Q: What does r2SCAN+rVV10 give for the etch step (*O)3SiCl + H2O(g) → (*O)3Si(OH) + HCl(g) (H2O replacing Cl) on α-cristobalite SiO2(101) slab terminated by 4.9 single Si–OH groups per nm² of surface (A_cell = 1.63 nm²)?
A: The length of the newly formed Si–O bond in the product is 1.63 Å.

Q: What does r2SCAN+rVV10 give for the reaction O-H* + SiH2(NEt2)2 → O-SiH2(NEt2)* + HNEt2 (first ligand exchange) on Si(100)-(2×1) with OH-Si-Si-H dimers, all oriented the same way along the row (in-plane supercell area 1.18 nm²)?
A: The Si-O bond length of the newly formed bond in the product is 1.64 Å.

Q: What does r2SCAN+rVV10 give for the etch step (*Ge)2(*GeH)Si(OH) + H2O(g) → (*Ge)(*GeH)Si(OH)2 + *GeH (H2O breaking the Si-Ge back bond) on (100) surface of Si0.5Ge0.5 in the 2×1 reconstruction with one H at each end of every dimer (Si site with initial bond lengths Si-O 1.66 Å and Si-Ge 2.39, 2.39, 2.46 Å, breaking the 2.39 Å bond, 1.22 nm² cell) (remark: one random arrangement of the alloy)?
A: The length of the newly formed Si–O bond in the product is 1.65 Å and the length of the newly formed Ge–H bond in the product is 1.54 Å.